DFT results

| Compound | Case | Functional | Remark | Electron affinity χ [eV] |
|---|---|---|---|---|
| WS₂ | isolated sheet, 2L, parallel orientation, S eclipsing S | DFT-LDA | - | 4.08 |
| InS | isolated sheet, 2L, θ = 180°, S-over-hollow registry | PBE+D3(BJ) | - | 4.76 |
| InGaSeTe | sheet, two layers, parallel, Se over a hollow | PBE+D3(BJ) | doubtful | 3.74 |
| Bi2SSe2 | sheet, two layers, parallel, Se over Bi | PBEsol+D3(BJ) | - | 4.89 |
| Si3H | sheet, two layers, turned 180°, H over a hollow | DFT-LDA | - | 3.96 |
| BiSbSe₃ | isolated sheet, two stacked monolayers, same orientation, selenium above deeper-lying selenium | r2SCAN meta-GGA | doubtful | 5.04 |
| MoTe₂ | isolated sheet | rev-vdW-DF2 | - | 3.96 |
| ordered In₀.₅Ga₀.₅S | isolated sheet, bilayer, one layer rotated by 180°, S directly above S | PBE+D3(BJ) | doubtful | 4.87 |
| PtSe₂ | isolated sheet, 2L, θ = 180°, Se aligned over a deeper Se atom | SCAN | doubtful | 4.44 |
| InGaSSe | isolated sheet, bilayer, 180° twist, Se on top of S | PBE+D3(BJ) | doubtful | 4.66 |
| MoS₂ | isolated sheet | HSEsol | - | 4.00 |
| ordered In₀.₅Ga₀.₅Te | isolated sheet, 2L, θ = 0°, Te-over-hollow registry | PBE0+D3(BJ)-ATM | doubtful | 3.37 |
| GaSe | sheet, two layers, parallel, Se over Se | DFT-LDA | - | 4.05 |
| SbGaSe2S | sheet, two layers, parallel, Se over S | HSEsol | doubtful | 4.73 |
| SnSb₂Te₄ | isolated sheet, two stacked monolayers, same orientation, tellurium above deeper-lying tellurium | DFT-LDA | - | 4.61 |
| InTe | isolated sheet, 2L, θ = 0°, Te-over-hollow registry | optB86b-vdW | doubtful | 4.22 |
| ZrS₂ | isolated sheet, two stacked monolayers, same orientation, sulfur above deeper-lying sulfur | PBE+D3(BJ) | - | 5.37 |
| GeSb₂S₄ | isolated sheet | MS2 | doubtful | 4.90 |
| Bi₂Te₂S | isolated sheet, bilayer, 180° twist, Te on top of S | RPBE+D3 | - | 4.39 |
| GeBiSbSe4 | sheet | rev-vdW-DF2 | doubtful | 5.09 |
| GeC | sheet, two layers, turned 180°, C over C | HSE06 hybrid DFT | - | 2.69 |
| WSe₂ | isolated sheet, two monolayers in the same orientation, selenium above tungsten | DFT-LDA | doubtful | 3.95 |
| GeSSe | isolated sheet | PBE+D3(BJ) | doubtful | 5.86 |
| ZrNBr | isolated sheet | PBE+D3(BJ) | - | 4.61 |